crystal; symmetry; theory; remark; result
MgPd2Sn; Fm-3m, #225; DFT-r2SCAN; -; second-largest principal plasma energy ħω_p as a fraction of the largest 1
chalcopyrite TlCuS2; I-42d, #122; r²SCAN+rVV10; only rough, in a semimetal; second-largest principal plasma energy ħω_p as a fraction of the largest 1
KAc5Te6S6; Pmm2; r²SCAN+rVV10; -; second-largest principal plasma energy ħω_p as a fraction of the largest 1
KOs2O6; P-1, #2; DFT-r2SCAN; -; "second-largest principal plasma energy ħω_p as a fraction of the largest 0.75; imaginary part of the interband dielectric function averaged over 800–2500 nm 21.2; ⟨σ_abs⟩/V over the 700–1350 nm band for a small sphere in H₂O 11.6 μm² per μm³; ⟨σ_abs⟩/V over the 400–700 nm band for a small sphere in H₂O 25.2 μm² per μm³"
RbAu; I4_1/amd, #141; DFT-r2SCAN; -; second-largest principal plasma energy ħω_p as a fraction of the largest 1
LiCu3S8; P-4, #81; DFT-r2SCAN; only rough, in a semimetal; second-largest principal plasma energy ħω_p as a fraction of the largest 1
NaAc2Cu3O6; C2/m, #12; r²SCAN+rVV10; -; second-largest principal plasma energy ħω_p as a fraction of the largest 0.99
half-Heusler MgNiSb; F-43m; DFT-r2SCAN; -; "second-largest principal plasma energy ħω_p as a fraction of the largest 1; a* minus b* in the CIE L*a*b* colour space 57"
NaW2O6; Fm-3m, #225; DFT-r2SCAN; -; "second-largest principal plasma energy ħω_p as a fraction of the largest 1; imaginary part of the interband dielectric function averaged over 800–2500 nm 0.3; ⟨σ_abs⟩/V over the 700–1350 nm band for a small sphere in H₂O 49.2 μm² per μm³; ⟨σ_abs⟩/V over the 400–700 nm band for a small sphere in H₂O 3.6 μm² per μm³"
Li5Pt3Sb3; I-4m2, #119; DFT-r2SCAN; -; second-largest principal plasma energy ħω_p as a fraction of the largest 1
Li2MgSn3; P-3m1, #164; DFT-r2SCAN; -; second-largest principal plasma energy ħω_p as a fraction of the largest 0.94
BaMgSi; P4/nmm, #129; DFT-r2SCAN; only rough, in a semimetal; second-largest principal plasma energy ħω_p as a fraction of the largest 1
Na5Pt3B; P-62m; DFT-r2SCAN; -; second-largest principal plasma energy ħω_p as a fraction of the largest 0.40
Ta7O15; I-4m2; r²SCAN+rVV10; -; second-largest principal plasma energy ħω_p as a fraction of the largest 1
Th2SiP; R-3m, #166; DFT-r2SCAN; -; second-largest principal plasma energy ħω_p as a fraction of the largest 0.92
Cs4MgC16; P-3m1, #164; DFT-r2SCAN; -; "second-largest principal plasma energy ħω_p as a fraction of the largest 1; a* minus b* in the CIE L*a*b* colour space 8"